Computed values

single Al adatom at a type-A step edge (square microfacet) of Cu(111); DFT (PBEsol); energy at the step's foot relative to the terrace -0.843 eV